Crystal & Symmetry & Case & Method & Hole effective mass (harmonic mean over directions) [m_0] & Energy relative to the unstrained structure [meV atom⁻¹] & avg. in-plane stress (+ = tension) [GPa] \\
\hline
SrAl6ZrO12 & C2 & -3% biaxial strain in (100), no Poisson relaxation & DFT (PBE) & 2.293 & 15.89 & -7.142 \\